formula  space group  functional  result
orthorhombic CaLaPd2In4  Amm2  DFT-r2SCAN  absorption of a small sphere in water (400 to 700 nm) 17 μm²/μm³; absorption of a small sphere in water (700 to 1350 nm) 6.1 μm²/μm³
tetragonal Na2Nb2O5Cl2  I4/mmm  DFT-r2SCAN  nearest neighbours (Nb–O) 1.89 Å; nearest neighbours (Na–O) 2.68 Å; nearest neighbours (Nb–Cl) 2.73 Å
hexagonal La6AuTe2  P-62m  r²SCAN+rVV10  elastic constant (C11) 81.1 GPa; elastic constant (C12) 32.7 GPa; elastic constant (C13) 33.1 GPa; elastic constant (C33) 76.3 GPa; elastic constant (C44) 34.6 GPa
monoclinic LiLa2US6  P2_1/c  DFT-r2SCAN  computed least direct gap 1.41 eV; computed band gap with spin-orbit coupling 1.19 eV
monoclinic W3Mo  Cm  DFT-r2SCAN  computed band gap 0.00 eV
orthorhombic CaSn4  Cmcm  DFT-r2SCAN  states at Fermi level with spin-orbit coupling 0.47 per eV per atom
orthorhombic Hf5Ir6Zn  Immm  DFT-r2SCAN  resistivity times mean free path along worst axis 45.2 ×10⁻¹⁶ Ω m²
orthorhombic Y3Au2In9  Immm  DFT-r2SCAN  states at the Fermi level 0.30 per eV per atom
trigonal RhPd2Sb6  P-31m  DFT-r2SCAN  permittivity at 633 nm (ε1) -0.95; permittivity at 633 nm (ε2) 33
orthorhombic ScCoGe  Pnma  DFT-r2SCAN  nearest neighbours (Co–Ge) 2.38 Å; nearest neighbours (Sc–Co) 2.70 Å
rhombohedral MgIrF6  R-3  r²SCAN shifted to the HSE06 gap  refractive index at 589 nm (across c) 1.75; refractive index at 589 nm (along c) 2.03
CsXeF7  P213  DFT-r2SCAN  volume 17.2 Å³ per atom
tetragonal TiRu3Al2  P4/mmm  DFT-r2SCAN  states at the Fermi level per eV per atom of its element (Ti 3d) 0.29; states at the Fermi level per eV per atom of its element (Ru 4d) 0.99; states at the Fermi level per eV per atom of its element (Al 3p) 0.23
hexagonal K3PoS2  P-62m  DFT-HSE06  computed band gap 0.00 eV
schreibersite (triiron phosphide)  -  DFT-r2SCAN  resistivity times mean free path along worst axis 33.3 ×10⁻¹⁶ Ω m²; spin polarisation of current 65 %
RbTl2HCl4  Fmm2  r²SCAN+rVV10  nearest neighbours (H–Cl) 1.56 Å; nearest neighbours (Tl–Cl) 3.13 Å; nearest neighbours (Rb–Cl) 3.17 Å